Calculated properties

Q: What does SevenNet-l3i5 (machine-learned potential) give for Fe10SnGe (space group C2/m, monoclinic)?
A: The incompressibility is 128 GPa.

Q: What does EAM (force field) give for Mo2Co5NiAl4 (space group I4/mmm, tetragonal) (remark: doubtful: it relaxed to a cell whose proportions differ from the given one's by over 8%)?
A: The C44 is 71.48 GPa, the VRH Poisson's ratio is 0.360, the v_L (polycrystal) is 4.879 km s⁻¹, the transverse wave speed c_T in a polycrystalline solid is 2.281 km s⁻¹ and the θ_D from elastic constants is 318.6 K.